formula & system & functional & remark & result \\
\hline
Si$_{44}$N$_{62}$H$_{26}$ model of a-SiN:H with 20% hydrogen content & reaction Si-N + H2 → Si-H + H-N of one molecule with one Si-N bond, single 1.75 Å bond picked for low TS energy, attacked Si 4-fold coordinated by N, leaving N 3-fold coordinated by Si with its other bonds at 116° and 133° to this one & PBE0-D3(BJ) on r2SCAN+rVV10 geometries & the glass is a bond-switching model; the attacked bond doesn't fully break & computed electronic gap of the cell at k = 0 in the transition state (TS) 5.90 eV; computed Γ–Γ gap of the periodic cell in the product configuration 5.92 eV \\
amorphous hydrogenated silicon carbonitride (a-SiCN:H) containing 21 at.% hydrogen (Si$_{46}$N$_{32}$C$_{26}$H$_{28}$ model) & reaction Si-H + HF → Si-F + H2 of one molecule with one Si-H bond, at one 1.47 Å Si–H bond selected for a low transition-state energy, attacked Si coordinated by 1 H, 2 N and 1 C, leaving H by 1 Si & r2SCAN+rVV10 & the glass is a bond-switching model; this glass's gap and easiest reactions may be those of defects; the highest of 3 saddles; the H passes by way of another atom; a higher saddle may lie on the way & computed electronic gap of the cell at k = 0 in the transition state (TS) 2.93 eV \\
HfO$_2$ (amorphous) & reaction Hf-O + CH3OH → Hf-OCH3 + H-O of one molecule with one Hf-O bond, for one 1.92 Å Hf–O bond chosen for its low-energy transition state, attacked Hf coordinated by 7 O, leaving O by 2 Hf, Hf–O–Hf angle 113° & PBE0-D3(BJ) on r2SCAN+rVV10 geometries & a learned potential made the glass & computed HOMO–LUMO gap at Γ of the initial molecule-free cell 6.44 eV \\
amorphous SiBCN with 8% H (modelled as Si28B24N54C8H10) & reaction Si-C + HBr → Si-Br + H-C of one molecule with one Si-C bond, at one 1.96 Å bond picked as typical, with the attacked Si bonded to 3 N and 1 C, and the leaving C to 1 B and 3 Si at angles of 80°, 108° and 134° to the bond & PBE0-D3(BJ) on r2SCAN+rVV10 geometries & the glass is a bond-switching model; this glass's gap and easiest reactions may be those of defects; the molecule splits at another bond first & computed Γ–Γ gap of the periodic cell in the product configuration 3.70 eV \\
Al$_2$SiO$_5$ (amorphous) & reaction Si-O + H2O → Si-OH + H-O of one molecule with one Si-O bond, one representative site, d(Si–O) = 1.61 Å, ∠Si–O–Si = 144°, attacked Si bound to 4 O, leaving O to 2 Si & r2SCAN+rVV10 & a learned potential made the glass; the highest of 2 saddles; a higher saddle may lie on the way & computed electronic gap of the cell at k = 0 in the transition state (TS) 4.56 eV \\
La$_2$O$_3$ (amorphous) & reaction La-O + HF → La-F + H-O of one molecule with one La-O bond, one typical reaction site, bond length 2.48 Å, first shell of the attacked La: 7 O, of the leaving O: 4 La at 93°, 98° and 103° to the bond & PBE0-D3(BJ) on r2SCAN+rVV10 geometries & a learned potential made the glass & computed HOMO–LUMO gap at Γ of the initial molecule-free cell 5.51 eV \\
a-SiOₓ (x = 1.5, Si$_{44}$O$_{66}$ model) & reaction Si-Si + H2O → Si-OH + H-Si of one molecule with one Si-Si bond, at one representative 2.31 Å bond, attacked Si coordinated to 1 O and 3 Si, leaving Si coordinated to 3 O and 1 Si at 105°, 111° and 116° to that bond & PBE0-D3(BJ) on r2SCAN+rVV10 geometries & the glass is a bond-switching model & computed HOMO–LUMO gap at Γ of the initial molecule-free cell 4.58 eV; computed Γ–Γ gap of the periodic cell at the reactant-complex geometry 4.61 eV; computed electronic gap of the cell at k = 0 in the transition state (TS) 4.29 eV; computed Γ–Γ gap of the periodic cell in the product configuration 4.48 eV \\
amorphous AlN & reaction Al-N + H2 → Al-H + H-N of one molecule with one Al-N bond, at one 1.79 Å bond picked for a low product, with the attacked Al bonded to 4 N, and the leaving N to 3 Al at angles of 107° and 136° to the bond & PBE0-D3(BJ) on r2SCAN+rVV10 geometries & a learned potential made the glass; the attacked bond doesn't fully break & computed electronic gap of the cell at k = 0 in the transition state (TS) 4.38 eV; computed Γ–Γ gap of the periodic cell in the product configuration 4.41 eV \\